Simulation summary

Formula  Case  Theory  Remark  ¹¹⁵In isotropic hyperfine coupling constant [MHz]  Principal hyperfine parameter Aii of ¹¹⁵In (smallest in magnitude) [MHz]  Intermediate-magnitude principal value of the ¹¹⁵In hyperfine tensor [MHz]  Principal ¹¹⁵In hyperfine coupling constant of greatest magnitude [MHz]
indium zinc oxide (amorphous, 1 In per 2 Zn)  In atom (neighbours O at 2.10, 2.11, 2.17, 2.19 and 2.20 Å; nearest metal Zn at 2.90 Å; 5.07 Å from the defect) at an O vacancy (charge +1; the missing O was bonded to 1 In and 3 Zn; nearest metals Zn at 1.9 Å, Zn at 2.5 Å, In at 2.5 Å, Zn at 2.7 Å and Zn at 3.0 Å)  LAK on r2SCAN geometries  not checked against measurements; a learned potential made the glass; the isotropic part lacks core polarization; this form is never the stable one in HSE06  31.8  29.9  30.1  35.3